Computed values

Calculations on Mn4O8Rb (space group #8) with r2SCAN yield a net spin moment of 0.08 μB per atom.
With r2SCAN, we obtain for Bi2CdO4 (space group P42/mbc) a net spin moment of 0.00 μB per atom.